First-principles data

brownmillerite GaScSr2O5, temperature: 300 | Boltzmann equation in PET-MAD, on a structure that the potential relaxed and DFT didn't | mean lattice thermal conductivity κ_L at 300 K (BTE, machine learning potential): 2.82 W m⁻¹ K⁻¹ | lattice thermal conductivity along the most conductive direction at 300 K from the Boltzmann transport equation with a machine-learned potential: 2.96 W m⁻¹ K⁻¹ | MLIP-BTE phonon thermal conductivity at 300 K, minimised over all directions: 2.59 W m⁻¹ K⁻¹ | lattice thermal conductivity anisotropy ratio κ_max/κ_min at 300 K (BTE, machine-learned potential): 1.14 | κ_L,avg (300 K, isotopically pure, BTE, MLIP): 2.83 W m⁻¹ K⁻¹ | MLIP-BTE average phonon linewidth normalized by frequency at 300 K: 3.30 %
Sn3TeSe2 (space group No. 14), temperature: 300 | Boltzmann equation in PET-MAD, on a structure that the potential relaxed and DFT didn't | mean lattice thermal conductivity κ_L at 300 K (BTE, machine learning potential): 1.05 W m⁻¹ K⁻¹ | lattice thermal conductivity along the most conductive direction at 300 K from the Boltzmann transport equation with a machine-learned potential: 1.62 W m⁻¹ K⁻¹ | MLIP-BTE phonon thermal conductivity at 300 K, minimised over all directions: 0.44 W m⁻¹ K⁻¹ | lattice thermal conductivity anisotropy ratio κ_max/κ_min at 300 K (BTE, machine-learned potential): 3.66 | κ_L,avg (300 K, isotopically pure, BTE, MLIP): 1.07 W m⁻¹ K⁻¹ | MLIP-BTE average phonon linewidth normalized by frequency at 300 K: 1.79 %